Simulation summary

Fe1 Si2 Zr2 in C2/m, No. 12
functional: HSE06 hybrid DFT
electronic density of states near the Fermi level (within about 0.2 eV): 0.292 states/eV per atom
Hill-averaged shear modulus G_H: 114.1 GPa
Young's modulus (Voigt–Reuss–Hill average): 280.1 GPa
Voigt-Reuss-Hill Poisson ratio ν_VRH: 0.228
speed of sound (longitudinal, polycrystalline): 7.232 km s⁻¹
shear sound speed (polycrystalline): 4.295 km s⁻¹

ψ-Au₃In₂, -0.8% biaxial strain parallel to (101̄0)
functional: r2SCAN meta-GGA
electronic density of states near the Fermi level (within about 0.2 eV): 0.259 states/eV per atom
strain energy per atom: -0.165 meV atom⁻¹
mean in-plane stress σ_∥ (positive = tensile): -0.068 GPa

In2 N1 Sc6 in Fm3̄m, No. 225, +1.5% biaxial strain parallel to (111)
functional: r2SCAN meta-GGA
electronic density of states near the Fermi level (within about 0.2 eV): 1.005 states/eV per atom
strain energy per atom: 4.962 meV atom⁻¹
mean in-plane stress σ_∥ (positive = tensile): 2.665 GPa

In1 Nb3 in Pm3̄n, No. 223, -2% biaxial strain parallel to (001)
functional: MS0
electronic density of states near the Fermi level (within about 0.2 eV): 1.344 states/eV per atom
strain energy per atom: 12.99 meV atom⁻¹
mean in-plane stress σ_∥ (positive = tensile): -5.737 GPa

Ag1 Au2 In2 Pt1 in R3m, No. 160, under 4.5 GPa
functional: WC
electronic density of states near the Fermi level (within about 0.2 eV): 0.378 states/eV per atom

Sb2InSn in P4/mmm, -2% biaxial strain in the (001) plane
functional: DFT-LDA
remark: doubtful: the k-mesh, or the interpolation on it, may be too coarse
electronic density of states near the Fermi level (within about 0.2 eV): 0.515 states/eV per atom
Fermi velocity averaged over the Fermi surface: 8.795 10⁵ m/s

Hf1 In1 Sn1 in Cmcm, No. 63
functional: BEEF-vdW
electronic density of states near the Fermi level (within about 0.2 eV): 0.494 states/eV per atom

As4 Sc5 Se1 in I4/m, No. 87
functional: DFT (PBEsol)
electronic density of states near the Fermi level (within about 0.2 eV): 0.213 states/eV per atom

ordered LuSe₀.₈S₀.₂ in I4/mmm, No. 139, -3% biaxial strain parallel to (001)
functional: r2SCAN meta-GGA
electronic density of states near the Fermi level (within about 0.2 eV): 0.298 states/eV per atom
mean in-plane stress σ_∥ (positive = tensile): -7.126 GPa

AlAg5Zn2 in I4/mmm, on the lattice of MgAg5Zn2
functional: r2SCAN meta-GGA
remark: doubtful: the k-mesh, or the interpolation on it, may be too coarse
electronic density of states near the Fermi level (within about 0.2 eV): 0.222 states/eV per atom

Ca1 Ru1 Si3 in Cmmm, No. 65
functional: DFT (PBEsol)
electronic density of states near the Fermi level (within about 0.2 eV): 0.468 states/eV per atom
Hill-averaged shear modulus G_H: 51.30 GPa
Young's modulus (Voigt–Reuss–Hill average): 132.6 GPa
Voigt-Reuss-Hill Poisson ratio ν_VRH: 0.293
speed of sound (longitudinal, polycrystalline): 6.456 km s⁻¹
shear sound speed (polycrystalline): 3.494 km s⁻¹

Ga1 Ru2 Sc3 in P4/mmm, No. 123, -1% biaxial strain parallel to (001)
functional: r²SCAN+D3(BJ)-ATM
electronic density of states near the Fermi level (within about 0.2 eV): 0.458 states/eV per atom
strain energy per atom: 2.180 meV atom⁻¹
mean in-plane stress σ_∥ (positive = tensile): -2.230 GPa

B2 W1 in R3̄m, No. 166
functional: HSE06 hybrid DFT
electronic density of states near the Fermi level (within about 0.2 eV): 0.113 states/eV per atom
Hill-averaged shear modulus G_H: 262.9 GPa
Young's modulus (Voigt–Reuss–Hill average): 624.4 GPa
elastic tensor component C11: 589.3 GPa
elastic tensor component C12: 197.9 GPa
elastic tensor component C13: 120.7 GPa

MnPdN2 in I-42d, -3.6% uniaxial strain along [100]
functional: v2-sregTM
electronic density of states near the Fermi level (within about 0.2 eV): 0.746 states/eV per atom

Nb in R-3m
functional: r2SCAN meta-GGA
electronic density of states near the Fermi level (within about 0.2 eV): 1.288 states/eV per atom
Fermi velocity averaged over the Fermi surface: 4.501 10⁵ m/s

Hf1 S6 Ta1 Zr1, two-dimensional crystal, biaxial strain ε_∥ = +1.2%
functional: r²SCAN-L
electronic density of states near the Fermi level (within about 0.2 eV): 0.388 states/eV per atom
strain energy per atom: 3.212 meV atom⁻¹
avg. in-plane σ_2D (tension > 0): 1.211 N/m

Ag3 Bi2 Cu3 Sn2 in Pm, No. 6
functional: DFT-LDA
remark: doubtful
electronic density of states near the Fermi level (within about 0.2 eV): 0.358 states/eV per atom

ordered Cd₀.₇₅Hg₀.₂₅S₀.₇₅Se₀.₂₅ in P4/mmm, No. 123
functional: DFT (PBEsol)
electronic density of states near the Fermi level (within about 0.2 eV): 0.165 states/eV per atom
Hill-averaged shear modulus G_H: 33.09 GPa
Young's modulus (Voigt–Reuss–Hill average): 87.33 GPa
elastic tensor component C11: 129.8 GPa
elastic tensor component C12: 53.50 GPa
elastic tensor component C13: 53.76 GPa

Cs1 Fe1 Sb1 in P4/nmm, No. 129
functional: mBEEF
electronic density of states near the Fermi level (within about 0.2 eV): 0.658 states/eV per atom
largest on-site spin moment: 2.932 μ_B

I6 K2 Ta1 in Fm3̄m, No. 225
functional: SCAN
electronic density of states near the Fermi level (within about 0.2 eV): 0.941 states/eV per atom

Al1 Pt1 Zr1 in P6̄2m, No. 189, -1% [11̄00] uniaxial strain
functional: HSE06 hybrid DFT
remark: doubtful: the average over energy may be far from the value at the Fermi level itself, and can even change the other way
electronic density of states near the Fermi level (within about 0.2 eV): 0.540 states/eV per atom

CoPt2Ni5 in I4/mmm, +1.5% uniaxial strain along [001], other dimensions held
functional: DFT (PBEsol)
electronic density of states near the Fermi level (within about 0.2 eV): 1.401 states/eV per atom
spin polarization near E_F: -68.96 %
largest on-site spin moment: 1.869 μ_B
strain energy per atom: 2.218 meV atom⁻¹
uniaxial tensile stress (negative in compression): 4.095 GPa

1T-MoS2 in P-3m1, at 4 GPa
functional: HSE06+D3(BJ)
electronic density of states near the Fermi level (within about 0.2 eV): 0.287 states/eV per atom
Fermi velocity averaged over the Fermi surface: 5.432 10⁵ m/s

Co6Cu in C2/m
functional: DFT (PBEsol)
electronic density of states near the Fermi level (within about 0.2 eV): 1.043 states/eV per atom
spin polarization near E_F: -69.97 %
largest on-site spin moment: 1.661 μ_B